{"compound": "hydroxylated α-cristobalite SiO2(101) (single silanols, 4.9 OH/nm²)", "system": "C atom (in C9H24N3O3Zr; bonded to 3 H and N; one of 3 alike) of the adsorbed product of the step O-Zr(NEtMe)3* + O3 → O-Zr(NEtMe)2(NMeCHMe-OOOH)* (earlier: Zr(NEtMe)4 binds at O-H and loses NEtMe as HNEtMe), adsorbed at an areal density of 0.61/nm²", "method": "r2SCAN ΔSCF on r2SCAN+rVV10 geometries", "remark": "not checked against measurements; the product may have lower forms", "C 1s chemical shift relative to C bonded to 3 H and N in gaseous tetrakis(ethylmethylamido)zirconium, averaged over 4 such atoms [eV]": -0.07, "initial-state part of the C 1s shift (relative to C bonded to 3 H and N in gaseous Zr(NEtMe)4, a mean over 4 such atoms) [eV]": 0.36, "final-state (screening) part of the C 1s shift (relative to C bonded to 3 H and N in gaseous Zr(NEtMe)4, a mean over 4 such atoms) [eV]": -0.43}
{"compound": "bare, unpassivated (0001) surface of the α polymorph of Al2O3", "system": "C atom (in C11H10Co2O5; bonded to O and Co; one of 5 alike) of the adsorbed product of the step CCTBA → CO* + C11H10Co2O5* (CCTBA dissociates at its Co-C bond), adsorbed at an areal density of 0.73/nm²", "method": "HSE06 ΔSCF on r2SCAN+rVV10 geometries", "remark": "not checked against measurements; the product may have lower forms; less sure, as electrons probably drifted into a level that the hole pulls down", "core-level C 1s binding-energy shift (relative to C bonded to O and Co in gaseous CCTBA, a mean over 6 such atoms) [eV]": -1.09}
{"compound": "a-HfO2 with OH coverage of 6.7 nm⁻²", "system": "C atom (in C6H16HfN2; bonded to 2 H, N and C; one of 2 alike) of the adsorbed product of the step O-H* + O-Hf(NEtMe)3* → (O)2Hf(NEtMe)2* + HNEtMe (earlier: Hf(NEtMe)4 binds at O-H and loses NEtMe as HNEtMe), adsorbed at an areal density of 0.84/nm²", "method": "PBEsol ΔSCF on r2SCAN+rVV10 geometries", "remark": "not checked against measurements; one small patch, and a learned potential made the glass; the product may have lower forms", "C 1s chemical shift referenced to the carbon atom bonded to 2 H, N and C in the free tetrakis(ethylmethylamido)hafnium molecule [eV]": -0.74}
{"compound": "4H-SiC", "system": "Pt-on-Si substitution (Pt_Si), 4H polytype, charge +2, on the Si site with 4 C at 1.89 to 1.90 Å, atom: C with 3 Si at 1.91 to 1.92 Å and 1 Pt at 2.00 Å, 2.0 Å from the defect", "method": "r2SCAN ΔSCF", "remark": "such values missed their lab check", "C 1s binding energy shift with respect to the corresponding site in the pristine bulk [eV]": 1.73, "C 1s core-level binding energy shift relative to the average over C sites in the perfect crystal [eV]": 1.75, "initial-state term of ΔEB(C 1s) (defective minus perfect crystal, same site) [eV]": 2.30, "final-state relaxation contribution to the C 1s BE shift from the perfect-lattice value at the same site [eV]": -0.57}
{"compound": "adsorbate-free Si(100) with buckled Si-Si dimers in a p(2×2) arrangement", "system": "C atom (bonded to 3 H and N; one of 8 alike) of intact adsorbed Zr(NMe2)4, adsorbed at an areal density of 0.85/nm²", "method": "r2SCAN ΔSCF on r2SCAN+rVV10 geometries", "remark": "not checked against measurements", "C 1s CLS relative to gas-phase Zr(NMe2)4 reference (C bonded to 3 H and N, mean over 8 atoms) [eV]": 0.08, "initial-state part of the C 1s shift (relative to C bonded to 3 H and N in gaseous Zr(NMe2)4, a mean over 8 such atoms) [eV]": 1.46, "final-state (screening) component of the C 1s core-level shift relative to C bonded to 3 H and one N neighbour in gaseous tetrakis(dimethylamido)zirconium, averaged over 8 such atoms [eV]": -1.38}
{"compound": "bare β-Si3N4(0001)", "system": "C atom (in C8H12Pt; bonded to 3 C) of reacted Pt(MeCp)Me3 (split into C9H15Pt (on N and Si) and H (on N)), coverage 0.67 per nm²", "method": "r2SCAN ΔSCF on r2SCAN+rVV10 geometries", "remark": "not checked against measurements; the surface is metastable, as it has a lower form; other products may be lower; less sure, as electrons probably drifted into a level that the hole pulls down", "core-level C 1s binding-energy shift (relative to C bonded to 3 C and Pt in gaseous Pt(MeCp)Me3) [eV]": 0.06, "final-state (screening) part of the C 1s shift (relative to C bonded to 3 C and Pt in gaseous Pt(MeCp)Me3) [eV]": -1.21}
{"compound": "pristine (001) facet of C54-type TiSi2", "system": "C atom (bonded to H, 2 C and Hf, and to Ti of the surface) of intact adsorbed HfCp(NMe2)3, adsorbed at an areal density of 0.64/nm²", "method": "RPBE ΔSCF on r2SCAN+rVV10 geometries", "remark": "not checked against measurements; the thin slab distorts; the surface is metastable, as it has a lower form; partly dissociated, with a bond stretched by over 18%; at best metastable, as a reacted form is lower", "core-level C 1s binding-energy shift (relative to C bonded to H, 2 C and Hf in gaseous HfCp(NMe2)3, after adding the adsorbate-free surface's work function) [eV]": -1.81}
{"compound": "bare Cu(111)", "system": "C atom (bonded to 3 H and Al) of intact adsorbed AlMe, coverage 1.14 per nm²", "method": "PBEsol ΔSCF on r2SCAN+rVV10 geometries", "remark": "not checked against measurements; the hole is probably overscreened in this small cell", "core-level C 1s binding-energy shift (relative to C bonded to 3 H and Al in gaseous AlMe, after adding the adsorbate-free surface's work function) [eV]": -0.79}
{"compound": "clean Pt(111) surface", "system": "C atom (in CO; bonded to O, and to 2 Pt of the surface) of the adsorbed product of the step CoCp(CO)2 → Co(C5H5)(CO)* + CO*, adsorbed at an areal density of 0.94/nm²", "method": "r2SCAN ΔSCF on r2SCAN+rVV10 geometries", "remark": "not checked against measurements; not fully relaxed in its magnetic state; the product may have lower forms", "C 1s binding energy shift vs. C bound to O and Co in gaseous CpCo(CO)2 (adsorbate-free surface's work function added) [eV]": -0.97, "initial-state part of the C 1s shift (relative to C bonded to O and Co in gaseous CoCp(CO)2, after adding the adsorbate-free surface's work function) [eV]": 1.82, "final-state (screening) part of the C 1s shift (relative to C bonded to O and Co in gaseous CoCp(CO)2, after adding the adsorbate-free surface's work function) [eV]": -2.79}
{"compound": "bare W(110)", "system": "C atom (in C8H10O2Ru; bonded to 2 H, C and Ru; one of 2 alike) of the adsorbed product of the step Ru(dmbd)(CO)3 → Ru(dmbd)(CO)2* + CO* (dmbd = 2,3-dimethylbutadiene), coverage 0.88 per nm²", "method": "r2SCAN ΔSCF on r2SCAN+rVV10 geometries", "remark": "not checked against measurements; the product may have lower forms; a charge-transfer final state, so the main line may lie higher", "core-level C 1s binding-energy shift (relative to C bonded to 2 H, C and Ru in gaseous Ru(dmbd)(CO)3, after adding the adsorbate-free surface's work function) [eV]": -1.22}
{"compound": "pristine TiN (100) facet", "system": "C atom (bonded to 3 H and B) of intact adsorbed BMe3, adsorbed at an areal density of 0.86/nm²", "method": "RPBE ΔSCF on r2SCAN+rVV10 geometries", "remark": "not checked against measurements; the hole is probably overscreened in this small cell", "core-level C 1s binding-energy shift (relative to C bonded to 3 H and B in gaseous BMe3, after adding the adsorbate-free surface's work function) [eV]": -2.57}
{"compound": "H-covered Ru(0001) (θ = 1 ML, fcc sites)", "system": "C atom (in C12H33HfN4, which has no bond to the surface; bonded to 3 H and N; C-N 1.45 Å; one of 3 alike) of reacted Hf(NEtMe)4 (turned into C12H33HfN4 (with H from the slab, with no bond to the surface)), adsorbed at an areal density of 0.63/nm²", "method": "RPBE ΔSCF on r2SCAN+rVV10 geometries", "remark": "not checked against measurements; other products may be lower; the hole is probably overscreened in this small cell; a charge-transfer final state, so the main line may lie higher", "core-level C 1s binding-energy shift (relative to C bonded to 3 H and N in gaseous Hf(NEtMe)4, a mean over 4 such atoms, after adding the adsorbate-free surface's work function) [eV]": 1.12}
{"compound": "pristine RuAl (110) facet", "system": "C atom (bonded to H, 2 C and Co, and to Ru of the surface) of intact adsorbed CoCp2, adsorbed at an areal density of 1.00/nm²", "method": "RPBE ΔSCF on r2SCAN+rVV10 geometries", "remark": "not checked against measurements; partly dissociated, with a bond stretched by over 18%; may be in another magnetic state; at best metastable, as a reacted form is lower", "EB(C 1s) + Φ(adsorbate-free surface) − EB(C 1s of C bonded to 4 H in gas-phase CH4) [eV]": -2.06}
{"compound": "symmetrically dimerized bare diamond(100)(2×1) surface", "system": "C atom (in C5H7O2; bonded to O and 2 C, and to C of the surface) of reacted acetylacetone (enol) (split into C5H7O2 (on C) and H (on C)), adsorbed at an areal density of 0.99/nm²", "method": "PBEsol ΔSCF on r2SCAN+rVV10 geometries", "remark": "not checked against measurements; other products may be lower", "C 1s XPS chemical shift with respect to the C atom of gaseous acetylacetone that is bonded to O and 2 C and lies 1.31, 1.38 and 1.49 Å from its non-hydrogen neighbours [eV]": -0.88}
{"compound": "clean Al(111) surface", "system": "C atom (bonded to H, 2 C and Zr; one of 5 alike) of intact adsorbed ZrCp(NMe2)3, adsorbed at an areal density of 0.91/nm²", "method": "r2SCAN ΔSCF on r2SCAN+rVV10 geometries", "remark": "not checked against measurements; partly dissociated, with a bond stretched by over 18%", "core-level C 1s binding-energy shift (relative to C bonded to H, 2 C and Zr in gaseous ZrCp(NMe2)3, after adding the adsorbate-free surface's work function) [eV]": -0.68, "initial-state part of the C 1s shift (relative to C bonded to H, 2 C and Zr in gaseous ZrCp(NMe2)3, after adding the adsorbate-free surface's work function) [eV]": 1.24, "final-state (screening) part of the C 1s shift (relative to C bonded to H, 2 C and Zr in gaseous ZrCp(NMe2)3, after adding the adsorbate-free surface's work function) [eV]": -1.92}
{"compound": "bare monoclinic ZrO2(-111)", "system": "C atom (in C4H9O; bonded to O and 3 C) of reacted tBuOH (split into C4H9O (on Zr) and H (on O)), coverage 0.75 per nm²", "method": "HSE06 ΔSCF on r2SCAN+rVV10 geometries", "remark": "not checked against measurements; other products may be lower", "core-level C 1s binding-energy shift (relative to C bonded to O and 3 C in gaseous tBuOH) [eV]": -0.89}